| compound | space group | system | theory | remark | formation energy [eV] |
|---|---|---|---|---|---|
| RbCuCl3 | I4/mmm | neutral Cl vacancy (6-fold site), 40-atom cell, from the pure elements | PBEsol | - | 1.01 |
| Ni₃Ag₃Sn₂ | Pmm2 | neutral antisite Ni on the Sn sublattice (Ni_{Sn}) (site 2 of 2), 32 atoms per supercell, pure elements as reference | PBEsol | - | 1.09 |
| Nb3Mo | Fm-3m | neutral Nb vacancy (next to 8 Nb), 32-atom cell, Mo-rich | HSE06 | doubtful: it includes the strain energy of another functional's geometry | 2.45 |
| Rb₂Zn₃O₄ | C2/c | neutral O vacancy defect (Vac_{O}) (site 1 of 2), 36 atoms per supercell, pure elements as reference | PBEsol | - | 3.98 |
| Ca₂Pt₃CuGa₄ | P4̄m2 | neutral Ga vacancy defect (Vac_{Ga}) (site 1 of 3), 30 atoms per supercell, pure elements as reference | PET-OMat-S (machine-learned potential) | - | 1.61 |
| HfTa₅C₆ | P3̄m1 | neutral antisite Hf on the Ta sublattice (Hf_{Ta}) (site 2 of 3), 48 atoms per supercell, pure elements as reference | PBEsol | - | -0.82 |
| Au₂SnSb₂ | R3̄m | neutral Au vacancy defect (Vac_{Au}), 35 atoms per supercell, pure elements as reference | PET-OMat-S (machine-learned potential) | - | 0.65 |
| Ba4SrGaAl5 | P-6m2 | neutral Ga vacancy, 44-atom cell, from the pure elements | PBEsol | - | 0.72 |
| Sc₂HfTaC₄ | P2/m | neutral Sc vacancy defect (Vac_{Sc}) (site 1 of 2), 32 atoms per supercell, pure elements as reference | PBEsol | - | 8.25 |
| disodium hexachloropalladate (Na₂PdCl₆) | - | neutral antisite Na on the Pd sublattice (Na_{Pd}) in a sheet, 36 atoms per supercell, pure elements as reference | TPSS | doubtful: it includes the strain energy of another functional's geometry | 2.44 |
| Ca₃Ag₈Ga | Cm | neutral Ag vacancy defect (Vac_{Ag}) (site 2 of 4), 36 atoms per supercell, pure elements as reference | PET-OMAD-S (machine-learned potential) | - | 1.08 |
| ordered Li₂S₀.₅Se₀.₅ | P4/mmm | neutral antisite Se on the S sublattice (Se_{S}), 48 atoms per supercell, pure elements as reference | rSCAN | doubtful: it includes the strain energy of another functional's geometry | 0.27 |